orthorhombic Ta3N5, Rh substitutional on Ta, site 8f (6 × N, mean bond length 2.09 Å) / r2SCAN (remark: the spin is unsure; this charge state isn't settled) / local magnetic moment on the Rh atom in charge state +5, within its PAW sphere: 0.45 μ_B / local magnetic moment on the Rh atom in charge state +3, within its PAW sphere: 0.50 μ_B / local magnetic moment on the Rh atom in charge state -1, within its PAW sphere: 0.60 μ_B